First-principles data

| compound | case | method | remark | result |
|---|---|---|---|---|
| Si2H6* → SiH3SiH2* + H* on Cl-precovered, Si-terminated tetragonal MoSi2(112) (4.8 Cl/nm²) | lateral cell area: 1.24 nm² | optB88-vdW//rev-vdW-DF2 | the same calculation in rev-vdW-DF2 missed its lab check on clean surfaces' barriers; the surface itself rearranges; the layer rearranges into a higher form than its reference, and a lower one may exist; any barrier to entering the layer is left out; only an estimate, as no saddle converged | E_a,app (from the gas-phase reactant) 0.02 eV |
| reaction N2H4* → 2 NH2* on Ru(10-15) precovered with 2.2 tmm per nm² | 1.35 nm² cell, tmm: trimethylenemethane | optB88-vdW//rev-vdW-DF2 | the same calculation in rev-vdW-DF2 missed its lab check on clean surfaces' barriers; the layer has a lower arrangement that the search missed; counts from the reactant's rearranged layer; the search may have missed a lower arrangement of the layer; any barrier to entering the layer is left out | E_a,app (from the gas-phase reactant) -1.37 eV |
| scission of surface-bound RhCl(CO)2 into surface-bound RhCl(CO) and CO on Rh(111) predosed with Al to 11.9 atoms/nm² | lateral cell area: 1.01 nm² | optB88-vdW//rev-vdW-DF2 | the same calculation in rev-vdW-DF2 missed its lab check on clean surfaces' barriers; the search may have missed a lower arrangement of the layer | E_a,app (from the gas-phase reactant) -3.55 eV; TS energy shift, covered minus clean surface, gas-referenced -0.29 eV |
| reaction chd* → cyclo[CH2CHCHCHCHCH]* + H* on Ir(111) precovered with 1.9 (EtCp) per nm² | 1.61 nm² cell, chd: 1,3-cyclohexadiene | optB88-vdW//rev-vdW-DF2 | the same calculation in rev-vdW-DF2 missed its lab check on clean surfaces' barriers; any barrier to entering the layer is left out | E_a,app (from the gas-phase reactant) -1.46 eV |
| TiCl4(ads) → TiCl3(ads) + Cl(ads) on Al3Ti(110) (Al termination, H precoverage 17.1 nm⁻²) | lateral cell area: 1.4 nm² | r2SCAN+rVV10//rev-vdW-DF2 | the same calculation in rev-vdW-DF2 missed its lab check on clean surfaces' barriers; the search may have missed a lower arrangement of the layer | E_a,app (from the gas-phase reactant) -1.39 eV |
| Si2Cl6* → 2 SiCl3* over Br-covered, Si-terminated NbSi2(10-12) at an Br density of 5.2 nm⁻² | lateral cell area: 1.53 nm² | r2SCAN+rVV10//rev-vdW-DF2 | the same calculation in rev-vdW-DF2 missed its lab check on clean surfaces' barriers; the barrier may be too low, as DFT didn't follow the whole path | E_a,app (from the gas-phase reactant) 1.03 eV |
| the reaction MoOCl4* → MoCl4* + O* on Mo(110) precovered with 5.3 H per nm² | 1.12 nm² cell | optB88-vdW//rev-vdW-DF2 | the same calculation in rev-vdW-DF2 missed its lab check on clean surfaces' barriers; the saddle has no imaginary mode on a rigid slab; any barrier to entering the layer is left out; the top lies below the separated reactants or products | E_a,app (from the gas-phase reactant) -5.79 eV |
| the reaction Hf(CH3O)(MeCp)2(CH3)* → Hf(CH3O)(MeCp)2(CH2)* + H* on Hf/N-terminated HfN(100) | - | RPBE//rev-vdW-DF2 | - | E_a,app (from the gas-phase reactant) 1.45 eV |